Computed values

r2SCAN gives CuCdIn (Fmmm) an average volume per atom of 18.8 Å³ per atom.
r2SCAN predicts that O7Pa2Pb2 (P1) has a heat of formation of -2.89 eV per atom.
r2SCAN gives MnNb3O6 (C2/m) a bulk modulus of 194 GPa.
r²SCAN+rVV10 predicts that a (001)-oriented surface of Ge5Se4Te (C2/m) (remark: perhaps lowered by a distortion) has a surface energy of 0.35 J/m^2.
r²SCAN+rVV10 predicts that the point defect B_i in BeHg2Te3 (Cmc21) (remark: with the framework broken) has an E_b of one added B atom of -3.57 eV.
the filling of voids (r²SCAN) gives CdMg2O3 (P-3m1) (element: H) an inserted H per f.u. of 2.
RPBE gives the (130) surface of Ti3PN (Cmcm) a H adsorption energy (RPBE) of -1.11 eV, an adsorption energy of OH calculated with the RPBE functional of -1.863 eV and a RPBE adsorption energy difference ΔE_H − ΔE_OH of 0.75 eV.
r²SCAN+rVV10 predicts that Au5MnY3 (R-3) (remark: the magnetic order is undecided) has a maximum local magnetic moment of 4.19 μ_B, a saturation magnetization of 0.26 T, a magnitude of the spin polarisation of the Fermi-level density of states of 7 % and a magnetic energy difference ΔE = E_other − E_FM (lowest-energy other order) of -5 meV per magnetic atom.
HSE06 with spin-orbit coupling where it matters, averaged at 300 K, over all directions predicts that HoTe2Tl (R-3m) (remark: without spin-orbit coupling) has an average effective mass of holes with the HSE06 hybrid functional of 0.20 m_e.
RPBE gives the (110) surface of δ-NiIn (Pm-3m) a H adsorption energy (RPBE) of -0.11 eV, an adsorption energy of OH calculated with the RPBE functional of 0.45 eV and a RPBE adsorption energy difference ΔE_H − ΔE_OH of -0.56 eV.
r2SCAN predicts that a (110)-oriented surface of Li15Sn4 (I-43d) has a r2SCAN E_ads(H2O, molecular) of -1.08 eV.
r2SCAN gives Mn3Si (I4mm) a heat of formation of -0.22 eV per atom. As measured, Mn3Si (Fm-3m) has a formation enthalpy of -137 kJ/mol (298 K).